Calculated properties

GGA-PBEsol predicts that Fe3Se [Cmcm, no. 63] has a polycrystalline longitudinal sound velocity of 5.143 km/s, a polycrystalline shear wave velocity of 2.598 km/s and a Debye temperature (elastic) of 377.3 K.